DFT results

crystal; case; theory; remark; ²⁴Mg → ²⁶Mg isotope shift of the harmonic frequency (defect Mg atom substituted) [1/cm]
GaN; magnesium–fluorine complex (Mg_{Ga}–F_{i}), charge 0, Cs symmetry, local vibrational mode: the 5th highest of 6, in a phonon gap; r2SCAN meta-GGA; its lab check passed, but had no case like this; -5.6